Simulation summary

With r²SCAN+rVV10, we obtain for orthorhombic Sr3Sc2O5I2 [No. 65] a magnetization M of 0.0 Bohr magnetons per atom. With r²SCAN+rVV10, we obtain for monoclinic InGaS2 [No. 8] a V/N of 22 A^3/atom. Calculations on Zr3Tc2Zn [P-3m1] (wavelength: 633, thickness: 10) with DFT (PBE) yield a mean absorption cross section per unit volume of a small sphere in water at wavelengths from 700 to 1350 nm of 3.8 μm² per μm³ and an average interband ε2 from 800 to 2500 nm of 40.8. With G0W0@r²SCAN, we obtain for cubic barium stannate (start: r²SCAN) a smallest direct energy gap from single-shot GW with r²SCAN orbitals and eigenvalues of 3.57 eV and a difference between the direct and fundamental band gaps (G0W0 from r2SCAN) of 0.46 eV. As measured, it has a smallest direct gap of 3.5 eV (cubic perovskite, approximate).